Calculated properties

Q: What does r²SCAN+D3(BJ) give for Sn$_{2}$TiHfS$_{5}$Se$_{3}$ [Pm]?
A: The formation energy is -1.01 eV/atom.

Q: What does MACE-MPA-0 (machine-learned potential) give for VTa$_{4}$ [Fmmm]?
A: The formation energy is 0.03 eV/atom.

Q: What does DFT (LDA) give for Al$_{5}$GaAs$_{2}$P$_{4}$ [Cm] (remark: doubtful: it includes the strain energy of another functional's geometry)?
A: The formation energy is -0.30 eV/atom.

Q: What does PET-OMat-S+D3(BJ) (machine-learned potential) give for chalcopyrite AlCuTe$_{2}$?
A: The formation energy is -0.25 eV/atom.

Task: estimate the DFT-PBEsol result for NbTiSi$_{4}$ [Amm2].
Answer: formation energy -0.59 eV/atom

Q: What does DFT-PBEsol give for ordered Sc$_{0.5}$In$_{0.5}$N [P3m1] (remark: doubtful: it includes the strain energy of another functional's geometry)?
A: The formation energy is -0.89 eV/atom.

Q: What does DFT-PBE give for Hf$_{2}$CSi [Pmc2$_{1}$] (remark: doubtful: it includes the strain energy of another functional's geometry)?
A: The formation energy is -0.40 eV/atom.

Task: estimate the PBE+D3(BJ) result for B$_{6}$P [R-3m] (remark: doubtful: it includes the strain energy of another functional's geometry).
Answer: formation energy -0.30 eV/atom
When it is measured, the formation enthalpy is -129.7 kJ/mol (298 K, from white phosphorus; uncertainty up to 25 kcal/mol; assumed Debye temperature used, vapour equilibrium).

Q: What does DFT (LDA) give for ZnCuMg$_{2}$O$_{4}$ [Pmmm]?
A: The formation energy is -1.97 eV/atom.

Task: estimate the MACE-MPA-0 (machine-learned potential) result for VTaP$_{2}$ [Imm2].
Answer: formation energy -0.83 eV/atom

Task: estimate the DFT-r2SCAN result for ordered Hf$_{0.25}$Ti$_{0.75}$O$_{2}$ [Immm].
Answer: formation energy -3.48 eV/atom

Q: What does DFT-PBE give for Sn3Ge4C [P-43m] (remark: doubtful: it includes the strain energy of another functional's geometry)?
A: The formation energy is 0.42 eV/atom.

Q: What does DFT-PBEsol give for Ni$_{3}$Pt$_{2}$ [C2/m]?
A: The formation energy is -0.07 eV/atom.

Q: What does optB88-vdW give for ordered PdSe$_{1.5}$S$_{0.5}$ [Pc] (remark: doubtful: it includes the strain energy of another functional's geometry)?
A: The formation energy is -0.22 eV/atom.

Q: What does DFT-PBEsol give for Pd$_{3}$PtSi$_{3}$Ge [Cc]?
A: The formation energy is -0.60 eV/atom.

Q: What does revPBE give for Ta$_{2}$HfSrO$_{8}$ [Cm] (remark: doubtful: it includes the strain energy of another functional's geometry)?
A: The formation energy is -2.88 eV/atom.